| Crystal | Symmetry | System | Functional | Remark | Result |
|---|---|---|---|---|---|
| trigonal Ta4WTiC6 (tantalum tungsten titanium carbide) | #156 | Nb(Ta) defect (site 2 of 4), site fraction 1/16 | r2SCAN | doubtful: the cells may differ in a second way, such as a distortion that only some of them made, so their differences needn't come from the stated change | substitution energy -0.07 eV |
| rhombohedral Na5H4F | #166 | H(i)^{×} defect, cell size N_atoms = 30 | LDA | - | calculated maximum bandgap in the neighbourhood of the Fermi energy 2.635 eV; calculated HOMO-LUMO gap 0.000 eV |
| MgY2Cu2 | P4/mbm | Lu substituting for Y, 12.5% Lu | r2SCAN | - | DOS within ~0.4 eV of EF 0.819 states/eV per atom |
| trigonal Ga5In3TeSe7 | #156 | - | r²SCANh | - | calculated HOMO-LUMO gap 0.610 eV |
| Zr3Ge2 | P4/mbm | neutral Ge vacancy, 30-atom cell, Zr-rich | LDA | doubtful: it includes the strain energy of another functional's geometry | formation energy 1.63 eV |
| HfZr2Pd4As4 | P1 | - | v2-sregTM | - | DOS within ~0.4 eV of EF 0.236 states/eV per atom |
| monoclinic intermetallic MoAl5 | #15 | Au(Al) defect (next to 10 Al and 2 Mo), site fraction 1/30 | HISS+SOC | - | DOS within ~0.4 eV of EF 0.145 states/eV per atom |
| tetragonal intermetallic MgFeIr2 | #123 | Mn(Fe) defect, site fraction 1/8 | r2SCAN | doubtful: it relaxed to a cell whose proportions differ from the given one's by over 8% | DOS within ~0.4 eV of EF 0.729 states/eV per atom; spin polarization near the Fermi level -4.65 %; net spin magnetization integrated over the cell 1.414 μB; maximum spin magnetic moment on a single atom 3.203 μB |
| intermetallic Sr4In2Ga | - | (10-11) film, thickness t ≈ 14 Å (ordered-cell indices) | r2SCAN | - | DOS within ~0.2 eV of EF 0.958 states/eV per atom |
| tetragonal intermetallic MgMnAu2(110) slab | #123 | slab thickness = 11.3 Å | mBEEF | - | total magnetic moment per atom 1.13 μ_B/atom |
| trigonal NaIrS2 (sodium iridium sulfide) | #164 | V(Ir)^{×} defect, 36-atom cell, μi = μi(pure element) | LDA | doubtful: it includes the strain energy of another functional's geometry | formation energy 2.34 eV |
| monoclinic Sr6GeN2 | #12 | - | r2SCAN | - | DOS within ~0.2 eV of EF 0.515 states/eV per atom |